Within r2SCAN+rVV10 shifted to the HSE06 gap, RbLiNpSe3 in Cmcm, #63 is found to have a n (E ∥ a, λ = 589 nm) of 2.84, a refractive index at 589 nm for light polarized along b of 2.31 and a refractive index at 589 nm for light polarized along c of 2.69.
Within r2SCAN+rVV10, Ca5Bi3H in P63/mcm is found to have a mean atomic volume of 27.6 Å³/atom.
LaPd2Cu in Pnma, #62 was studied in r2SCAN, where its unscreened Drude plasma frequency ħω_p equals 2.80 eV, its smallest principal Drude plasma energy ħω_p equals 2.48 eV, its energy of the lowest plasmon mode equals 9.14 eV, its solar energy absorption of an opaque layer equals 46 %, its visible light transmittance of a 10 nm film equals 25 % and its width of the photon-energy range with hyperbolic dispersion equals 0.00 eV.
Within r2SCAN, α-dicerium trisulfide is found to have a DOS at the Fermi level of 0.19 per eV per atom.
Within r2SCAN, Y3ZnIn3Ge2 in P-62m, #189 is found to have a distance between the nearest zinc and indium atoms of 2.80 angstrom, a distance between the nearest indium and germanium atoms of 2.85 angstrom and a distance between the nearest yttrium and zinc atoms of 2.98 angstrom.
CuGeSiP3 in Cm, #8 was studied in r2SCAN, where its EFG tensor eigenvalue V_zz for Cu equals 3.22 ×10²¹ V/m², its asymmetry parameter of the electric field gradient at Cu equals 0.47, its Cu quadrupolar coupling magnitude equals 17.1 MHz, its maximum copper nuclear quadrupole resonance (NQR) frequency equals 8.88 MHz, its EFG tensor eigenvalue V_zz for Ge equals -4.59 ×10²¹ V/m² and its asymmetry parameter of the electric field gradient at Ge equals 0.06.
Within r2SCAN+U, EuCo2(AsO4)2 in R-3, #148 is found to have a europium site moment of 6.87 μB and a cobalt site moment of -2.61 μB.
C4N4S4Cl2 in Pbca, #61 was studied in r2SCAN+rVV10, where its electron DOS effective mass equals 3.3 m_0, its N_c at 300 K equals 1.5e+20 cm⁻³, its energy offset of the second conduction band from the first equals 0.03 eV, its hole effective mass m_p* equals 1.9 m_0, its density-of-states mass m_d* for holes equals 3.3 m_0 and its effective density of states for holes at T = 300 K equals 1.5e+20 cm⁻³.
Within r2SCAN+rVV10, YHCl2 in P6_3/mmc, #194 is found to have a mean atomic volume of 19.5 Å³/atom.
Within r2SCAN+rVV10, C16H19NO in P-1 is found to have a valence-band separation E_v1 − E_v2 of 0.01 eV.
ZrTaCo2 in Amm2, #38 was studied in r2SCAN, where its real part of the dielectric function at 633 nm equals 4.0 and its ε_2 at 633 nm equals 27.
KCeP4O12 in P2_1/c, #14 was studied in r2SCAN+U, where its EFG tensor eigenvalue V_zz for K equals 1.88 ×10²¹ V/m², its asymmetry parameter of the electric field gradient at K equals 0.83, its K quadrupolar coupling magnitude equals 2.75 MHz and its maximum potassium nuclear quadrupole resonance (NQR) frequency equals 1.52 MHz.
Within r2SCAN, Sr5Ag4Zn in P4/mmm is found to have a Sr 4d partial density of states at the Fermi level per eV per Sr atom of 1.06, an Ag 4d partial density of states at the Fermi level per eV per Ag atom of 0.034 and a Zn 3d partial density of states at the Fermi level per eV per Zn atom of 0.007.
Sc5SiS4 in I4/m, #87 was studied in r2SCAN, where its unscreened Drude plasma frequency ħω_p equals 4.79 eV, its smallest principal Drude plasma energy ħω_p equals 4.54 eV, its energy of the lowest plasmon mode equals 18.88 eV, its solar energy absorption of an opaque layer equals 50 %, its visible light transmittance of a 10 nm film equals 48 % and its width of the photon-energy range with hyperbolic dispersion equals 0.00 eV.
RbCu2MoBr8 in P-1, #2 was studied in HSE06, where its maximum absolute local magnetic moment on Mo (atomic-sphere integration) equals 2.24 μB and its maximum absolute local magnetic moment on Cu (atomic-sphere integration) equals 0.56 μB.
Within r2SCAN, Y3ScRh8 in R3m is found to have an average Bader charge of Y of 1.66 e, an average Bader charge of Sc of 1.60 e and an average Bader charge of Rh of -0.82 e.
Within r2SCAN, TaRhCu in Imm2, #44 is found to have a plasma frequency ω_p of 4.85 eV, a root mean square (RMS) electron velocity on the Fermi surface of 4.73 ×10⁵ m/s, a ρ·λ of 10.6 ×10⁻¹⁶ Ω m², a minimum plasma frequency of 3.36 eV, a maximum plasma energy ħω_p of 5.56 eV and a ρ_0λ along the best axis of 8.25 ×10⁻¹⁶ Ω m².
Within r2SCAN, V7Al45 in C2/m, #12 is found to have an elastic constant C44 of 62.4 GPa, an elastic constant C55 of 78.8 GPa, an elastic constant C66 of 71.8 GPa, an elastic constant C15 of -1.1 GPa, an elastic constant C25 of -5.4 GPa and an elastic constant C35 of -1.4 GPa.
Within r2SCAN, Fe8Co in I4/mmm, #139 is found to have a DOS at the Fermi level of 0.71 per eV per atom.
NbVW4Mo2 in P-4m2 was studied in r2SCAN, where its DOS at the Fermi level equals 0.42 per eV per atom.
BaFeSn3 in I4mm, #107 was studied in r2SCAN, where its plasma frequency ω_p equals 1.91 eV, its root mean square (RMS) electron velocity on the Fermi surface equals 3.31 ×10⁵ m/s, its ρ·λ equals 52.4 ×10⁻¹⁶ Ω m², its minimum plasma frequency equals 1.31 eV, its maximum plasma energy ħω_p equals 2.14 eV and its ρ_0λ along the best axis equals 42.6 ×10⁻¹⁶ Ω m².
Within r2SCAN+rVV10, Tl3BrCl2 in Immm, #71 is found to have an EFG tensor eigenvalue V_zz for Br of 0.93 ×10²¹ V/m², an asymmetry parameter of the electric field gradient at Br of 0.51, a Br quadrupolar coupling magnitude of 6.94 MHz, a maximum bromine nuclear quadrupole resonance (NQR) frequency of 3.62 MHz, an EFG tensor eigenvalue V_zz for Cl of -0.21 ×10²¹ V/m² and an asymmetry parameter of the electric field gradient at Cl of 0.65.
Within r2SCAN, CaAg2Ga4 in C2/m, #12 is found to have an intensity reflection coefficient at 450 nm of 66 %, an intensity reflection coefficient at 550 nm of 67 %, an intensity reflection coefficient at 633 nm of 66 % and an intensity reflection coefficient at 650 nm of 67 %.
Rb2AgF4 in I4/mmm, #139 was studied in HSE06, where its calculated smallest valence-to-conduction band separation at the same k-point equals 1.35 eV.
Nb2PtBe2 in P4/mbm, #127 was studied in r2SCAN, where its intensity reflection coefficient at 450 nm equals 58 %, its intensity reflection coefficient at 550 nm equals 55 %, its intensity reflection coefficient at 633 nm equals 56 % and its intensity reflection coefficient at 650 nm equals 56 %.
Within r2SCAN, CaAg4Au in F-43m is found to have a DOS at the Fermi level of 0.36 per eV per atom.
SrNi2Rh in R3m, #160 was studied in r2SCAN, where its calculated VBM–CBM gap equals 0.00 eV.
Ba2CePaP4 in P2/m, #10 was studied in r2SCAN+rVV10, where its average Bader volume of Ba equals 27.9 Å³, its average Bader volume of Ce equals 21.2 Å³, its average Bader volume of Pa equals 21.2 Å³ and its average Bader volume of P equals 32.6 Å³.
Within r2SCAN, Mg8Mn in I4/mmm, #139 is found to have an interband imaginary permittivity ε″ at 3 eV of 4.0 and an interband imaginary permittivity ε″ at 5 eV of 0.92.
Within r2SCAN shifted to the HSE06 gap, Na3PdSc3O8 in R-3m, #166 is found to have a refractive index at 589 nm (E ⊥ c) of 2.14 and a refractive index at 589 nm for light polarized along c of 1.91.
C12H10Cl2HgN4 in P-1, #2 was studied in r2SCAN+rVV10, where its hydrogen 1s occupation number per atom equals 0.7, its occupied H 1s band center relative to the valence band maximum equals -5.48 eV, its chlorine 3p occupation number per atom equals 5.6 and its occupied Cl 3p band center relative to the valence band maximum equals -1.38 eV.
Sb4Te3Se3 in Cm was studied in GW (G0W0 from HSE06), where its calculated VBM–CBM gap equals 0.36 eV. As measured, Sb2Se1.5Te1.5 (alloy) has an optical gap of 0.09 eV (optical properties).